orthorhombic Pt₃Ni₂Cr (space group #65) by DFT (r2SCAN) → chromium 3d occupation number per atom 4.9, EF-referenced center of mass of the occupied Cr 3d partial DOS -2.24 eV, nickel 3d occupation number per atom 8.7, EF-referenced center of mass of the occupied Ni 3d partial DOS -1.97 eV, platinum 5d occupation number per atom 9.0, EF-referenced center of mass of the occupied Pt 5d partial DOS -3.86 eV